Calculated properties

Task: estimate the PET-MAD-S 1.6 (machine-learned potential) result for an arsenic-on-phosphorus substitution in Mo4BCP2 (P-3m1) (1 out of 8).
Answer: ΔE_sub 0.79 eV

Q: What does rev-vdW-DF2 give for a freestanding sheet of alpha-molybdenum ditelluride (4-layer-thick film)?
A: The ionisation energy is 5.01 eV.
In experiments on MoTe2 (P63/mmc), the ionisation energy is 4.9 eV ((0001) face, photoemission).